{"compound": "rhombohedral InSbSeTe₂", "space_group": "R3m, #160", "method": "PET-MAD-S 1.6+D3(BJ) (machine-learned potential)", "stiffness matrix element C44 [GPa]": 6.51, "Poisson's ratio from the Hill-averaged bulk and shear moduli": 0.406}
{"compound": "In5BN6", "space_group": "Cm", "system": "neutral In interstitial, 36-atom cell, from the pure elements", "method": "r2SCAN+D4", "defect formation enthalpy ΔHf [eV]": 4.00}
{"compound": "Zr3CN2", "space_group": "P-3m1", "method": "GGA-PBE", "a [angstrom]": 3.281, "lattice parameter c [angstrom]": 8.024, "crystallographic density Dx [g cm⁻³]": 6.962, "mean nearest-neighbour (NN) spacing [angstrom]": 2.302, "minimum nearest-neighbour distance [angstrom]": 2.293}
{"compound": "orthorhombic ordered Ti₀.₅Hf₀.₅WSi₂", "space_group": "Pmm2, #25", "method": "r2SCAN meta-GGA", "a [angstrom]": 3.023, "length of lattice vector b [angstrom]": 7.865, "lattice parameter c [angstrom]": 5.226}
{"compound": "Pd(110) surface", "system": "thickness t = 9.7 Å", "method": "revPBE", "calculated Eg [eV]": 0.00, "measured": "bulk Pd (Fm-3m): band gap 0 eV (a metal, no gap)"}
{"compound": "HfSTe", "space_group": "P3m1", "system": "sheet, 2 layers", "method": "r2SCAN+rVV10+SOC", "DOS near EF (about ±0.2 eV) [states/eV per atom]": 0.154}
{"compound": "baddeleyite-type NbNO(001) surface", "system": "thickness t = 5.1 Å", "method": "GGA-PBE", "mean nearest-neighbour (NN) spacing [angstrom]": 1.891, "vertical distance between the film's topmost and bottommost nuclei [angstrom]": 4.500, "minimum nearest-neighbour distance [angstrom]": 1.863}
{"compound": "YScInN3", "space_group": "P3m1", "system": "neutral In vacancy (site 2 of 2), 36-atom cell, from the pure elements", "method": "DFT-LDA", "remark": "doubtful: it includes the strain energy of another functional's geometry", "defect formation enthalpy ΔHf [eV]": 5.53}
{"compound": "WMoTe4", "space_group": "Cm", "system": "Cr substituting for W, 1 in 6", "method": "r2SCAN+rVV10", "calculated largest gap near EF [eV]": 0.431, "calculated energy gap between occupied and unoccupied states [eV]": 0.431}
{"compound": "monoclinic BiSb₃S₂Te₄", "space_group": "Cm, #8", "method": "SevenNet-l3i5+D3(BJ) (machine-learned potential)", "average volume per atom [Å³ per atom]": 28.9}
{"compound": "rhombohedral GaTlSeTe", "space_group": "R3m, #160", "system": "ultrathin sheet, 2 ML", "method": "HSEsol", "remark": "doubtful", "ionization energy [eV]": 4.63}
{"compound": "rhombohedral ordered In₀.₅Ga₀.₅S₀.₅Se₀.₅", "space_group": "R3m, #160", "system": "ultrathin sheet, thickness 1 layer", "method": "PBE0@PBE", "EA [eV]": 3.88}
{"compound": "monoclinic In₂Mg(010) surface", "space_group": "C2/m, #12", "system": "thickness t = 6.5 Å", "method": "GGA-PBEsol", "vacuum work function [eV]": 4.03}
{"compound": "CuPt-ordered InGaAs2", "space_group": "R3m", "system": "(11-20) surface, 10.4 Å film", "method": "r2SCAN meta-GGA", "EA [eV]": 4.02}
{"compound": "Si2CN4", "space_group": "Aea2", "method": "PET-OMat-S (machine-learned potential)", "average volume per atom [Å³ per atom]": 13.5}
{"compound": "monoclinic In₂AlP₂As", "space_group": "Cm, #8", "method": "GGA-PBEsol", "me* [m_e]": 0.08}
{"compound": "Sc2Al3InN6", "space_group": "Cm", "method": "GGA-PBE", "me* [m_e]": 0.54}
{"compound": "YTi2Ga4", "space_group": "I4/mmm", "system": "neutral Ti-on-Ga antisite, 28-atom cell", "method": "r2SCAN+rVV10", "DOS near EF (about ±0.4 eV) [states/eV per atom]": 0.739}
{"compound": "ZrTi3N4", "space_group": "C2/m", "method": "GGA-PBEsol", "average volume per atom [Å³ per atom]": 10.0}
{"compound": "CdPSe3", "space_group": "R-3", "system": "sheet, 2 layers", "method": "LAK", "EA [eV]": 4.02}
{"compound": "L10 FeNi(110) surface", "space_group": "P4/mmm, #123", "system": "thickness t = 7.0 Å", "method": "GGA-PBEsol", "surface energy σ [J m-2]": 2.77}
{"compound": "Ti2MoWS8", "space_group": "Pm", "method": "r2SCAN+D3(BJ)", "DOS near EF (about ±0.4 eV) [states/eV per atom]": 0.278, "TiMoS₄–TiWS₄ mixing energy (R3m endmembers as reference) [meV/atom]": -1.400}
{"compound": "orthorhombic ordered Hf₀.₄Zr₀.₂Ti₀.₄N(010) surface", "space_group": "Imm2, #44", "system": "thickness t = 4.4 Å", "method": "GGA-PBEsol", "surface energy σ [J m-2]": 1.61}
{"compound": "rhombohedral ordered Ge₁.₅Si₁.₅N₄", "space_group": "R3, #146", "system": "In_Si, 1 out of 6", "method": "PBE+D3(BJ)", "remark": "doubtful: it includes the strain energy of another functional's geometry", "energy of substitution [eV]": 4.16}
{"compound": "RuTiSi", "system": "thin (001)-oriented layer, ≈7-Å-thick layer with the outermost Si substituted by Al, indices in the ordered crystal's lattice basis", "method": "GGA-PBE", "DOS near EF (about ±0.2 eV) [states/eV per atom]": 0.825}
{"compound": "monoclinic AlY₃Sc₂N₆", "space_group": "P2/m, #10", "system": "C_N (next to 2 Sc and 4 Y), 1 out of 12", "method": "GGA-PBE", "a [angstrom]": 5.731, "length of lattice vector b [angstrom]": 3.306, "lattice parameter c [angstrom]": 8.107, "average of the 6 shortest interatomic distances from the doping site [angstrom]": 2.390, "per-atom volume change ΔV/V0 [%]": 0.883}
{"compound": "rhombohedral ordered CdHf₀.₅Zr₀.₅O₃", "space_group": "R3, #146", "method": "HSE06@PBE", "calculated Eg [eV]": 4.09}
{"compound": "tetragonal Ti₂CuS₄", "space_group": "I4₁/amd, #141", "system": "In_Cu, 1 out of 4", "method": "PET-OMAD-S (machine-learned potential)", "energy of substitution [eV]": 0.77}
{"compound": "rhombohedral TiTe₂", "space_group": "R3m, #160", "method": "PBE+SOC", "Fermi-surface average of vF [10⁵ m/s]": 2.390}
{"compound": "orthorhombic RuHf", "space_group": "Cmmm, #65", "system": "-2% biaxial strain in the (110) plane", "method": "r2SCAN meta-GGA", "DOS near EF (about ±0.4 eV) [states/eV per atom]": 0.202}
{"compound": "orthorhombic Mo₂W(010) surface", "space_group": "Fmmm, #69", "system": "thickness t = 8.9 Å", "method": "GGA-PBEsol", "vacuum work function [eV]": 4.81}
{"compound": "InAg", "system": "thin (100)-oriented layer, film thickness ca. 12 Å, Miller indices {101} in the underlying tetragonal lattice, Al substitution at the outermost In positions", "method": "GGA-PBE", "mean nearest-neighbour (NN) spacing [angstrom]": 2.867, "vertical distance between the top and bottom atoms [angstrom]": 9.669, "substituent–host nearest-neighbor distance in the film [angstrom]": 2.846}